Simulation summary

With r²SCAN, we obtain for YbCdSn (P-62m) a plasma frequency of 0.92 eV, a rms Fermi velocity of 2.44 ×10⁵ m/s, a resistivity times mean free path of 156 ×10⁻¹⁶ Ω m², a lowest plasma frequency of 0.84 eV, a highest plasma frequency of 1.07 eV and a resistivity times mean free path along best axis of 133 ×10⁻¹⁶ Ω m².
With r2SCAN+U+rVV10, we obtain for Cs3RbMn2Cl9 (P-3m1) a plasma frequency of 0.64 eV, a rms Fermi velocity of 1.60 ×10⁵ m/s, a resistivity times mean free path of 215 ×10⁻¹⁶ Ω m², a lowest plasma frequency of 0.32 eV, a highest plasma frequency of 0.75 eV and a resistivity times mean free path along best axis of 166 ×10⁻¹⁶ Ω m².
With r²SCAN, we obtain for Co2NiGe (P4/mmm) a plasma frequency of 2.76 eV, a rms Fermi velocity of 3.21 ×10⁵ m/s, a resistivity times mean free path of 22.1 ×10⁻¹⁶ Ω m², a lowest plasma frequency of 2.58 eV, a highest plasma frequency of 3.10 eV and a resistivity times mean free path along best axis of 19.2 ×10⁻¹⁶ Ω m².
Calculations on Ca3Pd4Si4 (Immm) with r²SCAN yield a plasma frequency of 4.24 eV, a rms Fermi velocity of 5.77 ×10⁵ m/s, a resistivity times mean free path of 16.6 ×10⁻¹⁶ Ω m², a lowest plasma frequency of 3.04 eV, a highest plasma frequency of 4.99 eV and a resistivity times mean free path along best axis of 12.2 ×10⁻¹⁶ Ω m².
With r²SCAN, we obtain for YCu6Al5 (Fddd) a plasma frequency of 3.71 eV, a rms Fermi velocity of 6.53 ×10⁵ m/s, a resistivity times mean free path of 24.4 ×10⁻¹⁶ Ω m², a lowest plasma frequency of 3.52 eV, a highest plasma frequency of 4.06 eV and a resistivity times mean free path along best axis of 19.5 ×10⁻¹⁶ Ω m².
Calculations on Ta2Nb5Co6 (R-3m) with r²SCAN yield a plasma frequency of 2.08 eV, a rms Fermi velocity of 1.57 ×10⁵ m/s, a resistivity times mean free path of 19.8 ×10⁻¹⁶ Ω m², a lowest plasma frequency of 1.77 eV, a highest plasma frequency of 2.21 eV and a resistivity times mean free path along best axis of 17.4 ×10⁻¹⁶ Ω m².
Calculations on FeCoNiPt (Pmmm) with r²SCAN yield a plasma frequency of 6.25 eV, a rms Fermi velocity of 6.15 ×10⁵ m/s, a resistivity times mean free path of 9.73 ×10⁻¹⁶ Ω m², a lowest plasma frequency of 6.06 eV, a highest plasma frequency of 6.48 eV and a resistivity times mean free path along best axis of 8.28 ×10⁻¹⁶ Ω m².
With r²SCAN, we obtain for Ni3Pt2Cu (C2/m) a plasma frequency of 4.08 eV, a rms Fermi velocity of 2.84 ×10⁵ m/s, a resistivity times mean free path of 12.6 ×10⁻¹⁶ Ω m², a lowest plasma frequency of 3.92 eV, a highest plasma frequency of 4.21 eV and a resistivity times mean free path along best axis of 12.1 ×10⁻¹⁶ Ω m².
With r²SCAN, we obtain for YRh2Sn (I4/mmm) a plasma frequency of 4.58 eV, a rms Fermi velocity of 6.55 ×10⁵ m/s, a resistivity times mean free path of 16.0 ×10⁻¹⁶ Ω m², a lowest plasma frequency of 2.58 eV, a highest plasma frequency of 7.06 eV and a resistivity times mean free path along best axis of 7.01 ×10⁻¹⁶ Ω m².
Calculations on Au3Ge2 (Cmcm) with r²SCAN yield a plasma frequency of 5.44 eV, a rms Fermi velocity of 7.48 ×10⁵ m/s, a resistivity times mean free path of 13.5 ×10⁻¹⁶ Ω m², a lowest plasma frequency of 4.45 eV, a highest plasma frequency of 5.92 eV and a resistivity times mean free path along best axis of 10.9 ×10⁻¹⁶ Ω m².
Calculations on MgHf2 (I4/mmm) with r²SCAN yield a plasma frequency of 2.85 eV, a rms Fermi velocity of 3.78 ×10⁵ m/s, a resistivity times mean free path of 27.3 ×10⁻¹⁶ Ω m², a lowest plasma frequency of 2.18 eV, a highest plasma frequency of 3.14 eV and a resistivity times mean free path along best axis of 22.3 ×10⁻¹⁶ Ω m².
Calculations on LaY2In2 (Cmcm) with r²SCAN yield a plasma frequency of 2.45 eV, a rms Fermi velocity of 2.66 ×10⁵ m/s, a resistivity times mean free path of 23.4 ×10⁻¹⁶ Ω m², a lowest plasma frequency of 1.29 eV, a highest plasma frequency of 2.94 eV and a resistivity times mean free path along best axis of 15.9 ×10⁻¹⁶ Ω m².